First-principles data

We ran r²SCAN+rVV10 on a 5-atom Rh cluster on bare monoclinic HfO2(-111) (lowest form found, unreacted with the surface) (remark: this method missed its lab check) and found that its ΔE per atom relative to bulk metal is 1.90 eV, its E_bind per atom, free-atom reference (positive = stable) is 3.88 eV and its energy cost of dividing into two surface-bound clusters with 3 and 2 atoms is 2.16 eV. We ran PBEsol on Pt_2/Si(100)-p(2×2), clean, asymmetric dimers (lowest-energy configuration found, surface reaction allowed) (remark: the same calculation in r2SCAN+rVV10 missed its lab check; it reacts with the surface, and a lower structure may well be missing) and found that its ΔE per atom relative to bulk metal is 0.25 eV. When a 6-atom Ta cluster on α-cristobalite SiO2(101) with 4.9 single silanols per nm² (lowest form found, unreacted with the surface) is calculated with rev-vdW-DF2 (remark: the same calculation in r2SCAN+rVV10 missed its lab check; may include a change of the surface itself; rests on an intact structure that is metastable against reacting with the surface; the flat form isn't level), the ΔE per atom relative to bulk metal is 2.86 eV, the E_bind per atom, free-atom reference (positive = stable) is 5.40 eV and the energy cost of dividing into two surface-bound clusters with 3 and 3 atoms is 7.21 eV. When palladium cluster (n = 6) on a bare TiN(100) substrate (putative global minimum, unreacted with the surface) is calculated with RPBE (remark: the same calculation in r2SCAN+rVV10 missed its lab check; a larger cell may hold a lower, longer shape; this method wrongly makes the bulk metal magnetic), the ΔE per atom relative to bulk metal is 0.65 eV. We ran r²SCAN+rVV10 on a 2-atom W cluster on a free monolayer of MoS2, with one top S in 16 missing (lowest form found, unreacted with the surface) (remark: this method missed its lab check; rests on an intact structure that is metastable against reacting with the surface; the flat form isn't level) and found that its ΔE per atom relative to bulk metal is 3.46 eV and its E_bind per atom, free-atom reference (positive = stable) is 4.89 eV.